TiNb6In (Amm2), at 3 GPa by SevenNet-0 (machine-learned potential) → volume 18 A^3/atom